First-principles data

| Crystal | Space group | Theory | Mean imaginary dielectric constant ε₂ due to interband transitions at wavelengths of 800 to 2500 nm |
|---|---|---|---|
| hexagonal CaYGa4 | P6/mmm | r2SCAN | 19 |
| hexagonal Sc3PtAl3Ge2 | P-62m | r2SCAN | 18 |
| PaVCo2H6 | R-3m | r2SCAN | 19 |
| orthorhombic Sc5Si2Sb2 | Cmce | r2SCAN | 20 |
| tetragonal Ti2MoSi | P4/mmm | r2SCAN | 33 |
| orthorhombic Sc2Mn5B4 | Fmmm | r2SCAN | 32 |
| monoclinic Y6CO2N2 | C2/m | r2SCAN | 14 |
| hexagonal Nb4SnC2N | P-6m2 | r2SCAN | 43 |
| Y2NiC4 | Ibam | r2SCAN | 20 |
| tetragonal CuAu6Ge | I4/mmm | r2SCAN | 47 |
| monoclinic PdAu3Zn2 | C2/m | r2SCAN | 33 |
| tetragonal ScZrGe | P4/nmm | r2SCAN | 27 |
| orthorhombic LaYRhPt | Amm2 | r2SCAN | 27 |
| tetragonal ScNi2Pt | P4/mmm | r2SCAN | 23 |
| monoclinic GaZr5S8 | C2/m | r2SCAN | 20 |
| tetragonal La2RuRhB2N2 | P-4m2 | r2SCAN | 16 |
| CaPd8Cu4 | I4/mmm | r2SCAN | 37 |
| tetragonal Ni8Pt | I4/mmm | r2SCAN | 34 |
| orthorhombic YCo2SiC | Cmcm | r2SCAN | 23 |
| tetragonal ScMgCo | I4mm | r2SCAN | 28 |
| TaCo2Cu | P4/mmm | r2SCAN | 36 |
| orthorhombic BaPt2Ge2 | Cmcm | r2SCAN | 14 |
| tetragonal MgAu8 | I4/mmm | r2SCAN | 21 |
| Ba2Pd6SiAs | R-3m | r2SCAN | 22 |
| tetragonal La2SnAs4 | P-4m2 | r²SCAN+rVV10 | 30 |
| cubic Sc6Ga2CO | Fm-3m | r2SCAN | 8.6 |
| orthorhombic Zr2CuP | Amm2 | r2SCAN | 20 |
| monoclinic Ba2Pt6InGe | C2/m | r2SCAN | 27 |
| hexagonal Lu3PtAl3Si2 | P-62m | r2SCAN | 16 |
| tetragonal Pd2AuZn5 | I4/mmm | r2SCAN | 50 |
| tetragonal La2Ni3GaSi4 | P-4m2 | r2SCAN | 24 |
| orthorhombic Ni2PdPt | Cmmm | r2SCAN | 51 |